{"compound": "ternary skutterudite Ge3Rh2S3", "method": "an independent-particle absorption spectrum (r2SCAN, shifted to HSE06's gap)", "remark": "by direct transitions alone, 0.29 eV above the indirect gap", "optical absorption edge taken at α = 1 μm⁻¹ [eV]": 1.43}
{"compound": "monoclinic HfO2Se2Zr", "space_group": "#4", "method": "r2SCAN with independent particles and HSE06's gap, where absorption reaches 1 per μm", "remark": "by direct transitions alone, 0.69 eV above the indirect gap", "optical absorption edge taken at α = 1 μm⁻¹ [eV]": 3.72}